Calculated properties

gallium antimonide (F-43m, no. 216) (stretched along [111], otherwise unconstrained) was studied in r²SCAN, where its volume change (at 1% tensile strain) equals 0.6 %, its volume change (at 2.5% tensile strain) equals 1.7 %, its volume change (at 5% tensile strain) equals 3.5 %, its volume change (at 7.5% tensile strain) equals 5.3 %, its volume change (at 10% tensile strain) equals 7.3 % and its volume change (at 12.5% tensile strain) equals 9.5 %.

the reaction HCOOH* → HCO* + OH* on Rh(211) precovered with 1.7 hfac per nm² (1.78 nm² cell, hfac: hexafluoroacetylacetonate) was studied in harmonic transition-state theory on optB88-vdW//rev-vdW-DF2 (remark: the same calculation in rev-vdW-DF2 missed its lab check on clean surfaces' barriers; the layer has a lower arrangement that the search missed; the search may have missed a lower arrangement of the layer), where its log10 of the forward rate constant in s⁻¹ (200 °C) equals 4.6, its log10 of the forward rate constant in s⁻¹ (300 °C) equals 5.9, its log10 of the forward rate constant in s⁻¹ (400 °C) equals 6.9 and its log10 of the backward rate constant in s⁻¹ (300 °C, per site at unit coverages) equals 1.4.

Within r²SCAN, a Zn atom (bonded to 4 O; 3.64 Å from the defect) at an O vacancy holding two H (charge 0; as two H on metals; the missing O was bonded to 1 Ga and 3 Zn; nearest metals Ga at 1.8 Å, Zn at 2.0 Å, Zn at 2.7 Å, Zn at 2.8 Å and Zn at 3.1 Å) in amorphous Ga-Zn-O with Ga:Zn = 1:5 (remark: not checked against measurements; a learned potential made the glass; with the core hole its sign may differ) is found to have an initial-state Zn 1s binding-energy shift (relative to its element's mean in the defect-free film) of 0.00 eV and an initial-state Zn 1s binding-energy shift (relative to the same atom without the defect) of 0.20 eV.

GaN(10-10), with one NH2 on each top Ga and one H on each top N, after adsorbing 8.1 HCl per nm² (0.99 nm² cell) was studied in RPBE//r2SCAN+rVV10, where its shift of the vacuum level from the unmodified surface (against the potential deep in the slab) equals 1.73 eV.